Computed values

formula	system	theory	remark	⁶⁷Zn quadrupole coupling C_Q (eQV_zz/h) [MHz]
a-GaZnO (Ga:Zn = 1:2)	Zn atom (bonded to 4 O; 3.85 Å from the defect) at an O vacancy holding one H (charge -1; as H on metal; the missing O was bonded to 1 Ga and 3 Zn; nearest metals Zn at 1.7 Å, Ga at 1.9 Å, Zn at 1.9 Å, Zn at 2.0 Å and Zn at 3.5 Å)	LAK on r2SCAN geometries	such values missed their lab check; a learned potential made the glass; it may ionize in a larger cell; metals trap two of the electrons, and in HSE06 such forms are almost never as stable as charge +1; the sign means little, as η is near 1	39.8
a-InZnO (In:Zn = 2:1)	Zn atom (bonded to 3 O; to 4 O without the defect; 2.74 Å from the defect) at interstitial H (charge -1; as a hydroxyl; nearest metals Zn at 2.4 Å, Zn at 2.7 Å, Zn at 2.7 Å, In at 2.8 Å and In at 2.9 Å)	HSE06 on r2SCAN geometries	such values missed their lab check; a learned potential made the glass; it may ionize in a larger cell; metals trap two of the electrons, and in HSE06 such forms are almost never as stable as charge +1; includes a lasting rearrangement of the glass	12.6
amorphous In-Ga-Zn oxide (In:Ga:Zn = 2:1:3)	Zn atom (bonded to 4 O at 1.92 to 1.98 Å), defect-free, quenched sample 4	LAK on r2SCAN geometries	such values missed their lab check; a learned potential made the glass	-19.0
a-InZnO (In:Zn = 1:5)	Zn atom (bonded to 4 O; 3.98 Å from the defect) at an O vacancy holding two H (charge 0; as two H on metals; the missing O was bonded to 4 Zn; nearest metals Zn at 1.9 Å, Zn at 1.9 Å, Zn at 2.3 Å, Zn at 2.4 Å and Zn at 3.1 Å)	HSE06 on r2SCAN geometries	such values missed their lab check; a learned potential made the glass	22.1